First-principles data

With r²SCAN with HSE06 band edges, we obtain for Ti_i in monoclinic HfO2 in P21/c (remark: a lower state may be missing; an unsure finite-size correction; such peaks were too low in GaN) an emission peak if radiative (hole capture at charge +2) of 2.27 eV.
With rev-vdW-DF2, we obtain for AlCl3 on an initially clean (110) surface of RuO2 (coverage 0.85 per nm², intact) (remark: the same calculation in r2SCAN+rVV10 missed its lab check; counts from the monomer, though the vapour can be largely dimers) an adsorption energy (negative if bound) of -2.97 eV.
With dielectric-dependent range-separated hybrid r²SCAN, we obtain for O2-for-S substitution in a free-standing octahedral (1T) HfS2 monolayer (remark: such values missed their lab check) a transition level above valence band (0/-2) of 1.90 eV, a transition level below conduction band (0/-2) of 1.16 eV and a transition level relative to the vacuum level (0/-2) of -5.60 eV.
With RPBE-D3//r²SCAN+rVV10, we obtain for SiCl4 on bare alpha-Al2O3(0001) (coverage 0.73 per nm², intact) (remark: not checked against measurements; at best metastable, as a reacted form is lower in r2SCAN+rVV10) an adsorption energy (negative if bound) of -0.64 eV.